Calculated properties

Task: estimate the GGA-PBEsol result for trigonal Ge$_{6}$O (space group P-31c, No. 163).
Answer: density of states within about 0.4 eV of the Fermi level 0.423 states/eV per atom

Task: estimate the GGA-PBEsol result for orthorhombic Mo$_{2}$Ti$_{5}$C$_{3}$N$_{4}$ (space group Imm2, No. 44) (remark: doubtful: the average over energy may be far from the value at the Fermi level itself, and can even change the other way).
Answer: density of states within about 0.4 eV of the Fermi level 0.409 states/eV per atom

Q: What does GGA-PBE give for orthorhombic ruthenium vanadium oxide (RuV$_{3}$O$_{8}$) (space group Cmmm, No. 65) (-1% [001] uniaxial strain) (remark: doubtful)?
A: The density of states within about 0.4 eV of the Fermi level is 0.540 states/eV per atom, the spin polarisation near the Fermi level is 44.52 %, the largest spin moment on one atom is 0.579 μB, the energy relative to the unstrained cell is 0.730 meV/atom and the uniaxial stress, positive in tension is -2.212 GPa.

Task: estimate the GGA-PBEsol result for trigonal TaFeAl$_{10}$ intermetallic (space group P312, No. 149).
Answer: density of states within about 0.4 eV of the Fermi level 0.294 states/eV per atom

Q: What does r2SCAN meta-GGA give for cubic Ti$_{4}$Co$_{3}$Ni$_{5}$Sn$_{4}$ intermetallic (space group P-43m, No. 215) (remark: doubtful: the average over energy may be far from the value at the Fermi level itself, and can even change the other way)?
A: The density of states within about 0.4 eV of the Fermi level is 0.838 states/eV per atom.

Task: estimate the GGA-PBEsol result for orthorhombic cobalt nickel silicide (CoNi$_{4}$Si$_{10}$) (space group Immm, No. 71) (-2.4% (001) biaxial strain).
Answer: density of states within about 0.4 eV of the Fermi level 0.212 states/eV per atom and mean in-plane stress, positive in tension -7.714 GPa

Q: What does PW91 give for monoclinic hafnium tungsten oxide (HfWO$_{4}$) (space group Pc, No. 7) (+3% [001] uniaxial strain)?
A: The density of states within about 0.4 eV of the Fermi level is 0.357 states/eV per atom.

Q: What does revPBE give for trigonal hafnium tungsten molybdenum nitride (HfW$_{2}$Mo$_{3}$N$_{6}$) (space group P-3m1, No. 164) (at a pressure of 8 GPa)?
A: The density of states within about 0.4 eV of the Fermi level is 0.383 states/eV per atom.

Q: What does r2SCAN+rVV10 give for Nb$_{4}$C$_{3}$Si MAX phase (remark: doubtful)?
A: The density of states within about 0.4 eV of the Fermi level is 0.380 states/eV per atom.

Task: estimate the LAK result for YPd4B (space group P6/mmm).
Answer: density of states within about 0.4 eV of the Fermi level 0.310 states/eV per atom

Task: estimate the GGA-PBEsol result for orthorhombic Na$_{9}$Sn$_{4}$ intermetallic (space group Cmcm, No. 63) (+3% biaxial (001) strain at constant perpendicular cell length).
Answer: density of states within about 0.4 eV of the Fermi level 0.297 states/eV per atom, energy relative to the unstrained cell 8.114 meV/atom and mean in-plane stress, positive in tension 1.453 GPa

Q: What does PBE+D3(BJ) give for MoSeTe (space group Pm)?
A: The density of states within about 0.4 eV of the Fermi level is 0.366 states/eV per atom.

Q: What does r2SCAN meta-GGA give for InMo$_{6}$S$_{8}$ Chevrel phase (-2.25% (0001) biaxial strain) (remark: doubtful)?
A: The density of states within about 0.4 eV of the Fermi level is 0.493 states/eV per atom.

Task: estimate the LAK result for rhombohedral La$_{3}$Pt$_{2}$ intermetallic (space group R-3, No. 148).
Answer: density of states within about 0.4 eV of the Fermi level 0.892 states/eV per atom

Task: estimate the GGA-PBE result for monoclinic titanium niobium nitride (Ti$_{7}$NbN$_{8}$) (space group C2/m, No. 12) (+2% [100] uniaxial strain).
Answer: density of states within about 0.4 eV of the Fermi level 0.420 states/eV per atom

Q: What does vdW-DF-cx give for monoclinic zirconium titanium platinum silicide (ZrTi$_{6}$PtSi$_{8}$) (space group Pm, No. 6) (at a pressure of 7.5 GPa)?
A: The density of states within about 0.4 eV of the Fermi level is 0.497 states/eV per atom.